* cubic V3Ni2Ge in Fd-3m: r2SCAN meta-GGA highest magnetic moment on any atom 1.27 μ_B, saturation magnetisation μ_0M_s 0.78 T, magnitude of the spin polarization at the Fermi level 5 %, energy by which FM order is favored over the best competing order 20 meV per magnetic atom
* orthorhombic Fe5Ni5Si6 in Amm2: DFT (PBEsol) highest magnetic moment on any atom 1.73 μ_B, saturation magnetisation μ_0M_s 0.00 T, magnitude of the spin polarization at the Fermi level 0.00 %, energy by which FM order is favored over the best competing order -33 meV per magnetic atom
* triclinic Cs3YAl2V8Si14O46 in P1: r2SCAN+U+rVV10 (remark: the magnetic order is undecided) highest magnetic moment on any atom 1.60 μ_B, saturation magnetisation μ_0M_s 0.04 T, energy by which FM order is favored over the best competing order -11 meV per magnetic atom
* orthorhombic GeIrF8 in Pca2_1: r2SCAN+rVV10 (remark: the magnetic order is undecided) highest magnetic moment on any atom 0.46 μ_B, saturation magnetisation μ_0M_s 0.10 T, energy by which FM order is favored over the best competing order 0.0 meV per magnetic atom